First-principles data

Formula, Space group, Case, Functional, Energy relative to the unstrained cell [meV/atom], "Mean in-plane stress, positive in tension [GPa]"
BSi2As, "I-42d, No. 122", +1.5% biaxial strain in the (001) plane, MACE-MPA-0 (machine-learned potential), 2.390, 1.544